Simulation summary

[HISS] Cu1 Pd1 Rh1 Ti1 [No. 47], neutral Pd on the Ti site, 32-atom cell: electronic density of states near the Fermi level (within about 0.4 eV) = 0.251 states/eV per atom
[LDA] Ga1 Mg1 Pd4 Y6 [No. 139]: electronic density of states near the Fermi level (within about 0.4 eV) = 0.686 states/eV per atom
[MS0] niggliite (PtSn): electronic density of states near the Fermi level (within about 0.4 eV) = 0.359 states/eV per atom
[SCAN+rVV10] Pd [Fm-3m], Ta substituting for Pd, 6.25% Ta: electronic density of states near the Fermi level (within about 0.4 eV) = 1.182 states/eV per atom
[r²SCAN] Au4 Bi1 In1 [No. 63] (remark: doubtful): electronic density of states near the Fermi level (within about 0.4 eV) = 0.373 states/eV per atom
[PBEsol+SOC] CuAl2O4 [Fd-3m]: electronic density of states near the Fermi level (within about 0.4 eV) = 0.489 states/eV per atom, largest on-site spin moment = 0.630 Bohr magnetons, maximum magnitude of the site-projected orbital moment = 0.137 Bohr magnetons
[r2SCAN+rVV10] CaIrNi [C2/m], neutral Ni vacancy, 36-atom cell: electronic density of states near the Fermi level (within about 0.4 eV) = 0.674 states/eV per atom
[OFR2] Fe1 Mn1 Ni1 Pt1 [No. 44], neutral vacant Pt site, 32-atom cell: electronic density of states near the Fermi level (within about 0.4 eV) = 1.097 states/eV per atom, degree of spin polarisation around EF = -5.19 %, total magnetic moment per cell = 1.662 Bohr magnetons, largest on-site spin moment = 3.366 Bohr magnetons
[HSE06+D3(BJ)] Au (gold) [No. 166]: electronic density of states near the Fermi level (within about 0.4 eV) = 0.224 states/eV per atom
[GGA-PBEsol] C3 Nb3 Ta2 Ti1 [No. 146], neutral vacant Ta site (site 2 of 2), 36-atom cell: electronic density of states near the Fermi level (within about 0.4 eV) = 0.617 states/eV per atom
[HSE] Ag1 Ti2 [No. 139], Pd-on-Ag substitution, 1 in 9: electronic density of states near the Fermi level (within about 0.4 eV) = 0.412 states/eV per atom
[SOGGA] WP2 [C2/m], Si substituting for P (8-fold site), 1 in 24: electronic density of states near the Fermi level (within about 0.4 eV) = 0.329 states/eV per atom
[LAK] In3 Mg12 Pd1 [No. 123], Ca-on-Mg substitution (site 1 of 5), 8.33% Ca: electronic density of states near the Fermi level (within about 0.4 eV) = 0.392 states/eV per atom
[HSE] Mo1 Nb1 Si1 [No. 157]: electronic density of states near the Fermi level (within about 0.4 eV) = 0.296 states/eV per atom
[r²SCAN] C8 Hf2 Mo3 Ta3 [No. 1]: electronic density of states near the Fermi level (within about 0.4 eV) = 0.285 states/eV per atom
[MS-PBEl] In8 Sr1 [No. 139], neutral Sr self-interstitial, 27-atom cell (remark: doubtful: the cells may differ in a second way, such as a distortion that only some of them made, so their differences needn't come from the stated change): electronic density of states near the Fermi level (within about 0.4 eV) = 0.424 states/eV per atom
[r2SCAN+SOC] N1 Zr2 [No. 164]: electronic density of states near the Fermi level (within about 0.4 eV) = 0.729 states/eV per atom
[LDA] TiAuIn2 [P4/mmm]: electronic density of states near the Fermi level (within about 0.4 eV) = 0.567 states/eV per atom
[GGA-PBEsol] Mg1 Pd1 Ti1 [No. 129], neutral vacant Mg site, 54-atom cell: electronic density of states near the Fermi level (within about 0.4 eV) = 0.581 states/eV per atom
[GGA-PBEsol] CrTa2NbC4 [R3m], Zr substituting for Nb, 1 in 4: electronic density of states near the Fermi level (within about 0.4 eV) = 0.438 states/eV per atom, degree of spin polarisation around EF = 20.17 %, total magnetic moment per cell = 6.278 Bohr magnetons, largest on-site spin moment = 1.553 Bohr magnetons
[rev-vdW-DF2] Se6 Ta1 Zr2 [No. 148]: electronic density of states near the Fermi level (within about 0.4 eV) = 0.392 states/eV per atom
[r²SCAN] TiCuAl4 [I4/mmm], W substituting for Ti, 1 in 4: electronic density of states near the Fermi level (within about 0.4 eV) = 0.557 states/eV per atom
[HSE] Al5 In1 [No. 123] (remark: doubtful): electronic density of states near the Fermi level (within about 0.4 eV) = 0.337 states/eV per atom
[r²SCAN] Al6 Cu1 Pt1 Ru1 [No. 99]: electronic density of states near the Fermi level (within about 0.4 eV) = 0.371 states/eV per atom